Computed values

At the HISS level, substitutional In paired with substitutional Al (In_{Si}–Al_{Si}) in Si (net spin moment: 0 μB for charge 0, 1 μB for charge -1) shows a mass-weighted displacement ΔQ between charge states 0 and -1 of 2.20 amu^½ Å and a max. atomic displacement, 0/-1 of 0.20 Å.
According to rev-vdW-DF2, MoOF4(ads) → MoF4(ads) + O(ads) on Mo(110) at a CH3 precoverage of 7.1 nm⁻² (lateral cell area: 1.12 nm²) (remark: the layer rearranges into a higher form than its reference, and a lower one may exist) has a length of the breaking Mo-O bond in the transition state of 2.62 Å, a modulus of the imaginary harmonic frequency of the transition structure on a rigid slab of 67 cm-1, a net QTAIM charge on the adsorbate in the transition state of -2.22 e and a ZPE correction to Ea,fwd of -0.01 eV.
According to r2SCAN-D4//ωB97X-D3(BJ), the gas-phase ligand exchange ZnH(C2H5) + SiH4 → ZnH2 + SiH3CH2CH3 (remark: not checked against measurements) has an enthalpy of reaction at 298 K of -20.1 kJ mol⁻¹.
At the r2SCAN level, the 12 O atoms (those within 4 Å of the defect) at an O vacancy (charge 0; the missing O was bonded to 2 Ga and 1 Zn; nearest metals Ga at 1.6 Å, Ga at 1.7 Å, Zn at 2.6 Å, Ga at 3.0 Å and Ga at 3.3 Å) in non-crystalline Ga-Zn oxide of metal composition Ga:Zn = 5:1 (remark: not checked against measurements; a learned potential made the glass) shows an average initial-state O 1s core-level binding energy shift relative to the same atoms in the defect-free structure of -0.06 eV.
At the r2SCAN level, Li on the Zn site paired with Al on the Zn site (Li_{Zn}–Al_{Zn}) in ZnO (charge 0, Cs symmetry, atom: the defect's Li, with 4 O as neighbours) shows an on-site force constant along the stiffest axis (all other atoms fixed) of 5.51 eV/Å², a self-force constant along the middle principal axis with the rest of the lattice frozen of 5.27 eV/Å² and a lowest eigenvalue of the single-atom Hessian (all other atoms frozen) of 3.64 eV/Å².
At the HSE06-D3(BJ)//r2SCAN+rVV10 level, the reaction In(CH3)3(g) → In(CH3)2* + CH3* (dissociative adsorption; In(CH3)2 goes to the P atom and CH3 to the Ga atom) at two bonded surface atoms (bare Ga and bare P) on adsorbate-free GaP(110) (lateral cell size 1.25 nm²) (remark: its k-points omit Γ, so the gap may be too wide) shows a computed gap between the highest occupied and lowest unoccupied levels of the unreacted thin slab (surface states included) of 2.34 eV, a vacuum-aligned highest occupied eigenvalue of the initial slab of -6.03 eV, a position of the initial slab's lowest empty electronic state relative to E_vac of -3.69 eV and a computed thin-slab band gap including surface states with the products adsorbed of 2.33 eV.
According to B3LYP-D4/C-PCM, the second transition state in the aqueous cleavage of the Si-Si bond of SiF-Si at a corner of a ten-atom cage cut from silicon and capped with H, as on a (111) face (a cluster model of silicon) by F⁻ with NH4⁺ (3 further explicit waters, etchant at 1 mol/L, its parts already together, associative path; at this point: Si-O forms and Si-Si breaks) has a Si–Si(leaving group) distance of 4.525 Å, a magnitude of the imaginary frequency ν‡ of 72 cm-1, an incipient Si–O bond length of 3.205 Å and an attack angle relative to the bond to the leaving group of 47 °.
According to r2SCAN+rVV10 on r2SCAN geometries, an extra Ni atom in amorphous As2Se3 (charge 0, mean over cells' lowest sites) (remark: not checked against measurements; a learned potential made the glass; the guest binds to a flaw of the glass in some cells) has a formation energy in the Ni-rich limit (bulk Ni reference) of -0.41 eV and an insertion energy relative to an isolated Ni atom of -5.26 eV.
At the rev-vdW-DF2 level, adsorbed Si2Cl6 on the Si-terminated tetragonal-phase MoSi2(112) slab with a preadsorbed (CH3)3CN coverage of 2.4 nm⁻² (lateral cell area: 1.65 nm²) shows a q_Bader(ads) of -0.03 e, a ΔWF on adsorption of 0.10 eV and a wavenumber of the stiffest harmonic adsorbate mode of 589 cm-1.
According to DD-RSH-CAM, Ge on the S site (Ge_{S}) in zinc-blende ZnS has an emission linewidth at 300 K for electron capture by the +1 charge state of 0.45 eV.
At the PBEsol ΔSCF on r2SCAN+rVV10 geometries level, an N atom (bonded to 2 C and Hf) of intact adsorbed Hf(NEtMe)4 on MgO(100) (clean surface) (adsorbate coverage of 0.71 per nm²) (remark: not checked against measurements) shows a N 1s BE shift with respect to N attached to 2 C and one Hf in gas-phase tetrakis(ethylmethylamino)hafnium of -1.00 eV.
At the r2SCAN on HSE06 geometries level, N on the C site paired with Cl on the C site (N_{C}–Cl_{C}) in 4H-SiC (4H polytype, charge -1, spin 1/2, on the hexagonal site of C and the hexagonal site of C, about C1 symmetry, nucleus: C with 4 Si at 1.83 to 1.89 Å, 1.83 Å from the atom with the most spin) shows a Voronoi atomic spin population ρ of 0.031 electrons.
At the r2SCAN level, an O atom (bonded to 1 In, 1 Ga and 2 Zn; 3.27 Å from the defect) at interstitial H (charge +1; as a hydroxyl; nearest metals Ga at 2.5 Å, Ga at 2.5 Å, Zn at 2.9 Å, In at 3.0 Å and In at 4.0 Å) in amorphous oxide with a metal composition of In:Ga:Zn = 1:2:1 (remark: not checked against measurements; a learned potential made the glass; includes a lasting rearrangement of the glass; without the cell's charged background, about 0.2 eV higher per unit of positive charge; with the core hole its sign may differ) shows a ΔEB(O 1s, initial state) with respect to the pristine-film O average of 0.29 eV and an initial-state O 1s core-level binding energy shift relative to the same atom in the defect-free structure of 0.18 eV.
At the r2SCAN+rVV10 level, the reaction O-H* + Ta(OMe)5 → O-Ta(OMe)4* + MeOH (first ligand exchange) on SiO2(101) (α-cristobalite, 4.9 single silanols/nm²) (lateral cell size 1.63 nm²) (remark: charges from the smooth valence density) shows a q_Bader(reacting Ta) at the TS of 2.94 e.
At the r2SCAN level, yttrium and tantalum co-doped tetragonal-phase Hf0.5Zr0.5O2 (P42/nmc), at 6.25% and 6.25% of cation sites, respectively (Hf14Zr14Y2Ta2O64 SQS supercell, one configuration, matched to the polar phase's (001) plane at -2% biaxial strain, own lowest-energy orientation) (remark: the same calculation in r2SCAN+rVV10 missed its lab check; the tetragonal cell has distorted in this method) shows a total energy difference with respect to the Pca2_1 ferroelectric film of 18.4 meV per formula unit.
According to rev-vdW-DF2, the band of the O-H stretch of OH bonded to Hf (one mode per cell) at the reacting site before the step O-H* + SiH3(NSi2H6) → O-SiH3* + disilazane on hydroxylated monoclinic HfO2(-111) with terminal and bridging OH densities of 2.3 and 2.3 nm⁻² respectively (A_cell = 1.3 nm²) (remark: such values missed their lab check in r2SCAN+rVV10) has a harmonic wavenumber of 3684 cm-1.
According to HSE06 on r2SCAN geometries, a Ga atom (bonded to 6 O; 3.10 Å from the defect) at interstitial H (charge -1; as H on metal; nearest metals Ga at 1.6 Å, Ga at 1.8 Å, Zn at 2.8 Å, Ga at 3.1 Å and In at 3.2 Å) in amorphous oxide with a metal composition of In:Ga:Zn = 1:4:1 (remark: such values missed their lab check; a learned potential made the glass; usually not the lowest form at this charge) has a quadrupole interaction constant C_Q of the ⁷¹Ga nucleus of 13.5 MHz.
According to r2SCAN, a metal with a share of the trapped electrons at an O vacancy (charge 0) in amorphous oxide with a metal composition of In:Ga:Zn = 2:1:3 (remark: such values missed their lab check; a learned potential made the glass; some sites may ionize in a larger cell; some sites include a lasting rearrangement of the glass) has a ⁶⁷Zn nuclear quadrupole coupling constant C_Q (mean absolute value, 7 sites with Zn in that position) of 23.7 MHz, a ⁶⁷Zn C_Q magnitude (min of 7 Zn sites) of 8.4 MHz, a ⁶⁷Zn C_Q magnitude (max of 7 Zn sites) of 44.4 MHz and a 1σ variation over 7 Zn sites in the unsigned ⁶⁷Zn NMR quadrupolar coupling C_Q of 12.5 MHz.
According to PBEsol, the silver impurity atom on the (111) facet of Co in #225 (Ag dopant occupying a surface Co lattice site in the middle of the terrace, one dopant per 7.3 Å step length, non-reconstructed (332) vicinal slab, 11.3 Å terraces, close-packed B-step with a triangular microfacet) has a Δz above the unrelaxed top layer of the terrace of 0.48 Å and a closest Ag-Co contact of 2.55 Å.
At the ωB97X-D3(BJ) level, the gas-phase reaction SiH2FN(CH3)2 + HF → SiHF2N(CH3)2 + H2 shows a ΔS‡ (298 K, 1 bar, singlet path, vs. separated reactants) of -143.5 J/(mol K) and a ZPE contribution to ΔH‡ relative to the separated reactants on the singlet surface of 1.4 kJ mol⁻¹.
According to harmonic transition-state theory on rev-vdW-DF2, the elementary step CH3CH2OH* ⟶ CH2CH2OH* + H* on a Ru(0001) surface precovered with 2,4-dimethylpentadienyl (C7H11) at 1.3 nm⁻² (1.59 nm² cell, dmpd: 2,4-dimethylpentadienyl) (remark: this method missed its lab check on clean surfaces' barriers; any barrier to entering the layer is left out) has a log10 of the reactive sticking coefficient at 300 °C, neglecting site blocking by the layer of -3.2.
At the B3LYP-D4/C-PCM level, the third transition state in the aqueous cleavage of the Zr-O bond of Zr(OSiH3)2(OH)-OSiH3 (a cluster model of a silicate of Zr) by HCl (3 further explicit waters, etchant at 1 mol/L, its parts already together, a path on which the metal first binds the new group; at this point: Zr-O breaks) shows a Zr–O distance to the leaving group of 2.710 Å and a magnitude of the imaginary frequency ν‡ of 267 cm-1.
At the PW6B95-D3(BJ)//ωB97X-D3(BJ) level, the reactant complex (RC) for the ligand-exchange reaction NbHCl4 + AlH3 → NbH2Cl3 + AlH2Cl in the gas phase (2S+1 = 1) (remark: not checked against measurements) shows an enthalpy relative to the separated reactants at 298 K of -112.6 kJ mol⁻¹.
At the PBEsol (partly with r2SCAN force constants) + T-matrix and Boltzmann transport level, La on the In site (La_{In}) in InN (direction-averaged, at a neutral defect density of 1e20 cm^-3) (remark: the same calculation in r2SCAN missed its lab check; the host's gap nearly or wholly closes in this functional) shows a LTC at 300 K with the defect modelled solely by its mass difference ΔM of 103 W m-1 K-1 and a κ_lat at 300 K with the defect modeled as a pure force-constant perturbation of 69.8 W m-1 K-1.
According to PBE0-D3(BJ)//ωB97X-D3(BJ), gaseous NbF5(NCMe) (name: (acetonitrile)pentafluoroniobium) (remark: not checked against measurements) has a first vertical ionization energy of 12.83 eV, a first adiabatic ionization energy (cation relaxes to a rearranged structure) of 11.44 eV, a vertical first electron affinity of 0.58 eV and an anion VDE (anion is a weakly bound complex of fragments) of 3.07 eV.
At the HSE06 level, Re on the Ti site (Re_{Ti}) in tetragonal SrTiO3 in #140 (charge +2, spin 1/2, about C1 symmetry, nucleus: O with 1 Re at 1.85 Å, 1 Ti at 2.16 Å and 2 Sr at 2.71 to 2.75 Å, 1.85 Å from the atom with the most spin) (remark: some of the distortion may be the host's own) shows a ¹⁷O isotropic hyperfine coupling constant of 2.01 MHz, an anisotropic part b of the ¹⁷O hyperfine interaction (A∥ = a_iso + 2b) of -1.78 MHz, a CQ(¹⁷O) of -0.95 MHz, a quadrupole asymmetry parameter of 0.03, a Voronoi atomic spin population ρ of -0.016 electrons and a Np↑ − Np↓ in the atom's PAW sphere of -0.019 electrons.
According to PBEsol, polar orthorhombic (Pca21) HfO2 with Nd on 6.25% of the cation sites and compensating vacancies on 1.56% of the O sites ((111) thin film, in-plane biaxial strain -2%, one Hf30Nd2O63 quasirandom supercell, homogeneous ferroelectric switching along the polar/spacer layer-exchange path) (remark: the same calculation in r2SCAN+rVV10 missed its lab check; real films switch at far lower fields) has an intrinsic coercive field from max. dE/dP along the path, forward switching of 7.9 MV/cm and an intrinsic coercive field from the maximum slope of the switching path, backward of 8.5 MV/cm.
According to transition-state theory on RPBE//r2SCAN+rVV10, the ligand transfer F* + Zn(C2H5)2 → C2H5* + ZnF(C2H5), which hands C2H5 to a top Al atom (originally bonded to 2 O and 2 F) on fluorinated α-Al2O3(0001), with 10.2 F per nm² (1.37 nm² cell) (remark: r2SCAN+rVV10 missed its lab check on barriers; the products lie above the transition state; the starting site has a lower form) has a log10 of the rate per vacant site in s⁻¹ for barrier crossing from the gas phase, 1 Torr and 150 °C of -6.2, a log10 of the rate per vacant site in s⁻¹ for barrier crossing from the gas phase, 1 Torr and 250 °C of -5.0 and a log10 of the rate per vacant site in s⁻¹ for barrier crossing from the gas phase, 1 Torr and 350 °C of -4.1.
At the ωB97M-V//ωB97X-D3(BJ) level, the vapor-phase ligand metathesis of RuCl4 with AlH(CH3)2 giving RuHCl3 and Al(CH3)2Cl (remark: not checked against measurements; a ground state's spin is unsure) shows an enthalpy of reaction at 298 K of -159.0 kJ mol⁻¹, a free enthalpy of reaction ΔrG at 100 °C and 1 bar of -162.9 kJ mol⁻¹, a free enthalpy of reaction ΔrG at 200 °C and 1 bar of -164.3 kJ mol⁻¹, a free enthalpy of reaction ΔrG at 300 °C and 1 bar of -165.7 kJ mol⁻¹ and a free enthalpy of reaction ΔrG at 400 °C and 1 bar of -167.1 kJ mol⁻¹.
At the PBEsol level, Mg transport along the Σ5 (001) twist grain boundary in fcc Al (remark: the same calculation in r2SCAN missed its lab check) shows an E_segr vs the solute in its ground-state site in bulk Al (<0 = bound) of -0.21 eV.
At the r2SCAN on r2SCAN+rVV10 geometries level, an N atom (bonded to 3 H, and to Ti of the surface) of intact adsorbed NH3 on hydroxyl-covered anatase TiO2(001) with a terminal OH density of 4.7 × 10¹⁴ cm⁻² (adsorbate coverage of 0.78 per nm²) (remark: the real surface's full reconstruction is left out; at best metastable, as a reacted form is lower) shows an initial-state Bader charge of N (no core hole) of -1.22 e, a Bader charge on N in the core-hole state, including the charge of the hole of -1.27 e and a Bader electrons gained by the adsorbate upon core-hole creation (overestimates the charge transfer) of 0.18.
At the HSE06 level, S on the O site paired with Li on the Ga site (S_{O}–Li_{Ga}) in beta-Ga2O3 in #12 (charge +1, spin 1/2, on the Ga site with 4 O at a mean 1.84 Å and the O site with 3 Ga at a mean 1.91 Å, about C1 symmetry, nucleus: O with 1 S at 1.59 Å, 1 Ga at 1.94 Å and 1 Li at 1.94 Å, 1.59 Å from the atom with the most spin) (remark: this charge is never the stable one) shows a Np↑ − Np↓ in the atom's PAW sphere of 0.116 electrons.